| Formula | System | Functional | Remark | Eb = E_slab + E_atom − E_slab+atom [eV] |
|---|---|---|---|---|
| single Ag adatom on 1L-MoSe2 | unreacted adsorbed state | GGA-PBEsol | the same calculation in r2SCAN+rVV10 missed its lab check | 0.82 |
| adsorbed Ti monomer on Si(100)-(2×1) with one H at each end of every surface dimer | reacted surface configurations included | HSE06+D3(BJ)//r²SCAN+rVV10 | the same calculation in r2SCAN+rVV10 missed its lab check; an atom lies within the surface; it reacts with the surface, and a lower structure may well be missing | 3.23 |
| a single Re adatom on Ta(110) | unreacted with the surface | RPBE | the same calculation in r2SCAN+rVV10 missed its lab check | 6.31 |
| Ti adatom on Rh(111) | unreacted adsorbed state | RPBE | the same calculation in r2SCAN+rVV10 missed its lab check | 5.91 |
| a single Co adatom on bare AlN(10-10) | unreacted with the surface | rev-vdW-DF2 | the same calculation in r2SCAN+rVV10 missed its lab check | 2.81 |
| Nb monomer on bare GaAs(110) | unreacted adsorbed state | rev-vdW-DF2 | the same calculation in r2SCAN+rVV10 missed its lab check; the program warned about an electronic state | 4.95 |
| a single Re adatom on α-cristobalite SiO2(101) with 4.9 single silanols per nm² | unreacted with the surface | rev-vdW-DF2 | the same calculation in r2SCAN+rVV10 missed its lab check; rests on an intact structure that is metastable against reacting with the surface | 0.26 |
| single Bi atom adsorbed on the pristine β-Mo2N(001) surface | unreacted adsorbed state | GGA-PBEsol | the same calculation in r2SCAN+rVV10 missed its lab check | 4.47 |
| single Al adatom on bare C54-TiSi2(001) | unreacted adsorbed state | GGA-PBEsol | the same calculation in r2SCAN+rVV10 missed its lab check; rests on an intact structure that is metastable against reacting with the surface; the thin slab distorts; the surface is metastable, as it has a lower form | 3.39 |
| a single Ta adatom on TiN(111), with a full layer of F in the places of the next N | including any reaction with the surface | GGA-PBEsol | the same calculation in r2SCAN+rVV10 missed its lab check; it reacts with the surface, and a lower structure may well be missing; an idealized termination | 4.68 |
| Zn adatom on Cu(111) | unreacted adsorbed state | RPBE | the same calculation in r2SCAN+rVV10 missed its lab check | 0.73 |
| single W adatom on bare Si0.5Ge0.5(100), with buckled dimers (p(2×2)) | reacted surface configurations included | GGA-PBEsol | the same calculation in r2SCAN+rVV10 missed its lab check; may include a change of the surface itself; it reacts with the surface, and a lower structure may well be missing | 6.42 |
| single Ti adatom on bare rutile TiO2(110) | unreacted adsorbed state | r²SCAN+rVV10 | this method missed its lab check; the intact adatom is only metastable; depends on the slab's thickness | 5.24 |
| a single Co adatom on bare bixbyite In2O3(111) | including any reaction with the surface | HSE06+D3(BJ)//r²SCAN+rVV10 | the same calculation in r2SCAN+rVV10 missed its lab check; it reacts with the surface, and a lower structure may well be missing | 2.67 |
| a single Mn adatom on β-Si3N4(10-10) with 4.5 NH2 and 4.5 NH per nm² | unreacted with the surface | rev-vdW-DF2 | the same calculation in r2SCAN+rVV10 missed its lab check | 0.61 |
| one Sb adatom on a θ-TaN(0001) slab whose next N layer is wholly NH | unreacted adsorbed state | r²SCAN+rVV10 | this method missed its lab check; the program warned about an electronic state; the slab's magnetism may be an artefact; an idealized termination | 0.90 |